Computed values

Q: What does AM05 give for CuAg₂TaSSe₃ (Cm, No. 8) (remark: doubtful: it includes the strain energy of another functional's geometry)?
A: The enthalpy of mixing ΔH_mix from the R3m end members Ag₃TaSSe₃ and Cu₃TaSSe₃ is -7.783 meV per atom.